[RPBE] Cr at the (11-21)[1-100] symmetric tilt grain boundary of hcp Ru, one solute atom per 0.84 nm² (remark: the same calculation in r2SCAN missed its lab check): ΔE_seg for the most stable segregation site, bulk Ru substitutional reference (negative = attractive) = -0.19 eV